Computed values

1. VWGe4 (space group Pmc21, #26): rSCAN electronic density of states near the Fermi level (within about 0.4 eV) 0.398 states/eV per atom
2. InWO3 (space group Pm-3m, #221), started as Pm-3m: LAK (remark: doubtful) electronic density of states near the Fermi level (within about 0.4 eV) 0.253 states/eV per atom
3. Fe9CoPtPd (space group Pm): MS2 electronic density of states near the Fermi level (within about 0.4 eV) 0.624 states/eV per atom, spin polarisation of the electronic states near the Fermi level -45.98 %, max. atomic spin moment m_s 2.886 μ_B
4. LaThW2B8 (space group Amm2): DFT-LDA electronic density of states near the Fermi level (within about 0.4 eV) 0.248 states/eV per atom
5. HfMo5CN5 (space group P3m1, #156): PW91 electronic density of states near the Fermi level (within about 0.4 eV) 0.418 states/eV per atom
6. NbSi7C8 (space group P3m1, #156): GGA-PBE electronic density of states near the Fermi level (within about 0.4 eV) 0.129 states/eV per atom
7. TaMo2C3 (space group P-6m2, #187): PBE+SOC electronic density of states near the Fermi level (within about 0.4 eV) 0.396 states/eV per atom
8. RhPt3O8 (space group P2/m, #10): GGA-PBEsol (remark: doubtful) electronic density of states near the Fermi level (within about 0.4 eV) 0.364 states/eV per atom, spin polarisation of the electronic states near the Fermi level -13.18 %
9. HfNbTi2O8 (space group Cmm2, #35), +3% shear strain between [100] and [001]: r2SCAN+D3(BJ)-ATM (remark: doubtful) electronic density of states near the Fermi level (within about 0.4 eV) 0.295 states/eV per atom, spin polarisation of the electronic states near the Fermi level 70.37 %
10. NiPtAg2Cu4 (space group P4/mmm, #123): vdW-DF electronic density of states near the Fermi level (within about 0.4 eV) 0.393 states/eV per atom
11. W2Mo2SeTe7 (space group Pm, #6): DFT-LDA electronic density of states near the Fermi level (within about 0.4 eV) 0.310 states/eV per atom
12. W2MoS9 (space group Cmmm): TPSS electronic density of states near the Fermi level (within about 0.4 eV) 0.592 states/eV per atom
13. SnGe3HfSiAs8 (space group Pm, #6): WC electronic density of states near the Fermi level (within about 0.4 eV) 0.335 states/eV per atom
14. Ba3IrMn2O9 (space group R3m, #160), -4.5% biaxial strain in the (0001) plane: RPBE (remark: doubtful) electronic density of states near the Fermi level (within about 0.4 eV) 0.310 states/eV per atom, spin polarisation of the electronic states near the Fermi level -31.98 %
15. WTi3O8 (space group P2/m, #10), +0.75% shear strain between [010] and [001]: GGA-PBEsol (remark: doubtful) electronic density of states near the Fermi level (within about 0.4 eV) 0.401 states/eV per atom
16. In5GaSb6 (space group C2/m, #12), at 1 GPa: r²SCAN (remark: doubtful) electronic density of states near the Fermi level (within about 0.4 eV) 0.504 states/eV per atom